First-principles data

compound	symmetry	functional	result
Sr3RhAmO6	R-3c, rhombohedral	r²SCAN	EFG V$_{zz}$ (Sr) -4.77 ×10²¹ V/m²; η of the EFG at Sr 0.87; unsigned quadrupole coupling constant (QCC) of Sr 35.2 MHz; highest NQR transition frequency for Sr 5.49 MHz; EFG V$_{zz}$ (Rh) 5.24 ×10²¹ V/m²; η of the EFG at Rh 0.00
SrPtGaGe$_{2}$	I$\bar{4}$m2, No. 119	r²SCAN	EFG V$_{zz}$ (Sr) -0.96 ×10²¹ V/m²; η of the EFG at Sr 0.00; unsigned quadrupole coupling constant (QCC) of Sr 7.09 MHz; highest NQR transition frequency for Sr 1.18 MHz; EFG V$_{zz}$ (Ga) -5.68 ×10²¹ V/m²; η of the EFG at Ga 0.00
ordered ScGa$_{1.5}$Al$_{0.5}$	Fmmm, No. 69	r²SCAN	EFG V$_{zz}$ (Al) 1.85 ×10²¹ V/m²; η of the EFG at Al 0.04; unsigned quadrupole coupling constant (QCC) of Al 6.57 MHz; highest NQR transition frequency for Al 1.97 MHz
Cu$_{3}$Si	C2/m, No. 12	r²SCAN	EFG V$_{zz}$ (Si) -1.73 ×10²¹ V/m²; η of the EFG at Si 0.99
Cs2Hg2PdCl8	C2/m	r²SCAN+rVV10	EFG V$_{zz}$ (Cs) -6.25 ×10²¹ V/m²; η of the EFG at Cs 0.56; unsigned quadrupole coupling constant (QCC) of Cs 0.519 MHz; highest NQR transition frequency for Cs 0.107 MHz
MgZr$_{4}$(PO$_{4}$)$_{6}$	Pc, No. 7	r²SCAN	EFG V$_{zz}$ (Mg) -2.56 ×10²¹ V/m²; η of the EFG at Mg 0.12; unsigned quadrupole coupling constant (QCC) of Mg 12.3 MHz; highest NQR transition frequency for Mg 3.68 MHz
Cu3SbTe4	Pmn21	r²SCAN+rVV10	EFG V$_{zz}$ (Sb) -0.98 ×10²¹ V/m²; η of the EFG at Sb 0.34; unsigned quadrupole coupling constant (QCC) of Sb 12.8 MHz; highest NQR transition frequency for Sb 3.77 MHz
NaRaTaSe$_{4}$	P2$_{1}$/m, No. 11	r²SCAN+rVV10	EFG V$_{zz}$ (Na) 0.41 ×10²¹ V/m²; η of the EFG at Na 0.62; unsigned quadrupole coupling constant (QCC) of Na 1.02 MHz; highest NQR transition frequency for Na 0.542 MHz; EFG V$_{zz}$ (Ra) -12.6 ×10²¹ V/m²; η of the EFG at Ra 0.01